With r2SCAN, we obtain for K substituting for Sr in SrV2O6 in C2/m (1 in 6) a total spin moment m_s of the cell of 1 μB and a largest local spin magnetic moment μ_spin of 0.201 μB.